Simulation summary

According to r²SCAN+D4, TiGeTe3 (R3m) (remark: the magnetic order is undecided) has a total magnetic moment per atom of 0.02 Bohr magnetons per atom.

According to r2SCAN meta-GGA, Fe2Ga (I4/mmm) has a total magnetic moment per atom of 1.67 Bohr magnetons per atom.